Simulation summary

W₇Nb (P4/mmm, tetragonal) (+3.6% uniaxial deformation along [110], cell otherwise fixed) was studied in GFN1-xTB (tight binding), where its elastic strain energy equals 27.88 meV per atom and its uniaxial stress σ (positive in tension) equals 14.05 GPa.
Within DFT (PBEsol), AgPd₄ (R3̄m, rhombohedral) (+2% uniaxial deformation along [112̄0], cell otherwise fixed) is found to have an elastic strain energy of 5.039 meV per atom and a uniaxial stress σ (positive in tension) of 4.979 GPa.